DFT results

[DFT-PBEsol] MgEr (Pm-3m): magnetization M = 1.16 μB per atom
[WC] AlCo₃ (P-6m2): magnetization M = 1.02 μB per atom